Compound, Case, Method, Nuclear quadrupole coupling constant (NQCC) of gallium-69 [MHz], Voronoi atomic spin population ρ [electrons]
GaN, "substitutional Mn impurity at the Ga site complexed with a substitutional Si impurity at the Ga site, charge +1, spin 2, about Cs symmetry, nucleus: Ga with 4 N at 1.93 to 2.01 Å, 3.13 Å from the atom with the most spin, mean of 2 alike", PBEsol on HSE06 geometries, 13.4, 0.006